First-principles data

When NiCuSb2 in #164 is calculated with r2SCAN, for the best-conducting or the mean polarisation, the energy of the lowest-lying plasmon mode for the most conducting or the mean polarization is 16.44 eV. When HfMoTc2 in Fm-3m is calculated with r2SCAN, for the best-conducting or the mean polarisation (remark: above a zero of ε1 at 0.42 eV that is too damped to count), the energy of the lowest-lying plasmon mode for the most conducting or the mean polarization is 11.16 eV. We ran r2SCAN, for the best-conducting or the mean polarisation on strontium digallide in #191 (remark: above a zero of ε1 at 1.33 eV that is too damped to count) and found that its energy of the lowest-lying plasmon mode for the most conducting or the mean polarization is 11.76 eV. When Rb3In2Sb2 in Immm (wavelength: 555, thickness: 200) is calculated with PBEsol, for the best-conducting or the mean polarisation (remark: above a zero of ε1 at 0.49 eV that is too damped to count), the energy of the lowest-lying plasmon mode for the most conducting or the mean polarization is 8.67 eV. When AlB2-type yttrium diboride is calculated with r2SCAN, for the best-conducting or the mean polarisation, the energy of the lowest-lying plasmon mode for the most conducting or the mean polarization is 1.31 eV. We ran r2SCAN, for the best-conducting or the mean polarisation on Na2MgTl in #194 and found that its energy of the lowest-lying plasmon mode for the most conducting or the mean polarization is 9.06 eV. We ran r2SCAN, for the best-conducting or the mean polarisation on Ta4Al3 in P6/mmm (remark: above a zero of ε1 at 1.12 eV that is too damped to count) and found that its energy of the lowest-lying plasmon mode for the most conducting or the mean polarization is 19.75 eV. When CaY3Se4 in I4/mmm is calculated with r2SCAN+rVV10, for the best-conducting or the mean polarisation, the energy of the lowest-lying plasmon mode for the most conducting or the mean polarization is 2.34 eV. We ran PBEsol, for the best-conducting or the mean polarisation on HfTa3C4 in #65 (wavelength: 633, thickness: 10) (remark: above a zero of ε1 at 2.31 eV that is too damped to count) and found that its energy of the lowest-lying plasmon mode for the most conducting or the mean polarization is 22.49 eV. When PdTe4 in #53 is calculated with r2SCAN, for the best-conducting or the mean polarisation (remark: above a zero of ε1 at 0.81 eV that is too damped to count), the energy of the lowest-lying plasmon mode for the most conducting or the mean polarization is 17.42 eV. We ran r2SCAN, for the best-conducting or the mean polarisation on V3Sn in #63 (remark: above a zero of ε1 at 0.62 eV that is too damped to count) and found that its energy of the lowest-lying plasmon mode for the most conducting or the mean polarization is 18.24 eV. We ran r2SCAN, for the best-conducting or the mean polarisation on UFe2Si2 in #139 (remark: above a zero of ε1 at 1.51 eV that is too damped to count) and found that its energy of the lowest-lying plasmon mode for the most conducting or the mean polarization is 17.11 eV. When SrCu5P3 in Cmcm (wavelength: 633, thickness: 10) is calculated with r2SCAN, for the best-conducting or the mean polarisation (remark: above a zero of ε1 at 1.71 eV that is too damped to count), the energy of the lowest-lying plasmon mode for the most conducting or the mean polarization is 16.15 eV. We ran r2SCAN, for the best-conducting or the mean polarisation on Zr4Ga2S in #55 (remark: above a zero of ε1 at 1.67 eV that is too damped to count) and found that its energy of the lowest-lying plasmon mode for the most conducting or the mean polarization is 17.23 eV. When Hf3Zn3C in #227 is calculated with r2SCAN, for the best-conducting or the mean polarisation (remark: above a zero of ε1 at 0.32 eV that is too damped to count), the energy of the lowest-lying plasmon mode for the most conducting or the mean polarization is 16.06 eV. We ran r2SCAN+rVV10, for the best-conducting or the mean polarisation on Mg6AgIn3 in P21/m and found that its energy of the lowest-lying plasmon mode for the most conducting or the mean polarization is 11.17 eV. When VAl in Cmmm is calculated with r2SCAN, for the best-conducting or the mean polarisation (remark: above a zero of ε1 at 0.99 eV that is too damped to count), the energy of the lowest-lying plasmon mode for the most conducting or the mean polarization is 18.10 eV. When Ca4Au5Ge3 in Cm is calculated with r2SCAN, for the best-conducting or the mean polarisation (remark: above a zero of ε1 at 0.73 eV that is too damped to count), the energy of the lowest-lying plasmon mode for the most conducting or the mean polarization is 12.40 eV. We ran r2SCAN, for the best-conducting or the mean polarisation on LuYGa6 in #194 (remark: above a zero of ε1 at 0.95 eV that is too damped to count) and found that its energy of the lowest-lying plasmon mode for the most conducting or the mean polarization is 14.33 eV. We ran r2SCAN, for the best-conducting or the mean polarisation on InZr3N2 in #194 (remark: above a zero of ε1 at 0.49 eV that is too damped to count) and found that its energy of the lowest-lying plasmon mode for the most conducting or the mean polarization is 14.46 eV. When Sb3SiSe6 in R3 (wavelength: 1400, thickness: 10) is calculated with r2SCAN, for the best-conducting or the mean polarisation (remark: above a zero of ε1 at 0.44 eV that is too damped to count), the energy of the lowest-lying plasmon mode for the most conducting or the mean polarization is 17.61 eV. We ran r2SCAN, for the best-conducting or the mean polarisation on Sr3Sn5O12 in #230 and found that its energy of the lowest-lying plasmon mode for the most conducting or the mean polarization is 1.48 eV. When Th3CoPd2 in #11 is calculated with r2SCAN, for the best-conducting or the mean polarisation, the energy of the lowest-lying plasmon mode for the most conducting or the mean polarization is 12.99 eV. We ran r2SCAN, for the best-conducting or the mean polarisation on Hf6C in #162 (remark: above a zero of ε1 at 0.64 eV that is too damped to count) and found that its energy of the lowest-lying plasmon mode for the most conducting or the mean polarization is 8.79 eV. When CoHf6N4 in #63 is calculated with r2SCAN, for the best-conducting or the mean polarisation (remark: above a zero of ε1 at 3.44 eV that is too damped to count), the energy of the lowest-lying plasmon mode for the most conducting or the mean polarization is 18.85 eV. When Y3Se2S in #71 is calculated with r2SCAN, for the best-conducting or the mean polarisation, the energy of the lowest-lying plasmon mode for the most conducting or the mean polarization is 2.80 eV. We ran r2SCAN, for the best-conducting or the mean polarisation on Mn5Ir in #65 (remark: above a zero of ε1 at 0.70 eV that is too damped to count) and found that its energy of the lowest-lying plasmon mode for the most conducting or the mean polarization is 12.80 eV. When Tm2Co3Ga9 in #63 is calculated with r2SCAN, for the best-conducting or the mean polarisation (remark: above a zero of ε1 at 0.90 eV that is too damped to count), the energy of the lowest-lying plasmon mode for the most conducting or the mean polarization is 15.73 eV. We ran PBEsol, for the best-conducting or the mean polarisation on HfBe2 in #191 (wavelength: 555, thickness: 200) (remark: above a zero of ε1 at 1.14 eV that is too damped to count) and found that its energy of the lowest-lying plasmon mode for the most conducting or the mean polarization is 17.52 eV. When Ti2Nb3Mo4 in #164 is calculated with r2SCAN, for the best-conducting or the mean polarisation (remark: above a zero of ε1 at 3.46 eV that is too damped to count), the energy of the lowest-lying plasmon mode for the most conducting or the mean polarization is 11.20 eV. When ZrCu2Zn3 in P6/mmm is calculated with r2SCAN+rVV10, for the best-conducting or the mean polarisation (remark: above a zero of ε1 at 2.37 eV that is too damped to count), the energy of the lowest-lying plasmon mode for the most conducting or the mean polarization is 13.23 eV. When NdRh2Al10 in #63 is calculated with r2SCAN, for the best-conducting or the mean polarisation (remark: above a zero of ε1 at 0.46 eV that is too damped to count), the energy of the lowest-lying plasmon mode for the most conducting or the mean polarization is 16.73 eV.